L12 PtCo₃, (110) in-plane biaxial strain of -1.6%; PBEsol; density of states within about 0.2 eV of the Fermi level: 1.202 states/eV per atom; mean Fermi velocity: 3.098 10⁵ m/s; spin polarisation near the Fermi level: -61.42 %; largest spin moment on one atom: 1.706 μB; orbital moment of the most magnetic element: 0.068 μB; energy relative to the unstrained cell: 9.633 meV/atom
orthorhombic Ti₂Ru₇ [Fmmm], at the lattice parameters of Ti₂Co₇; r2SCAN; density of states within about 0.2 eV of the Fermi level: 0.962 states/eV per atom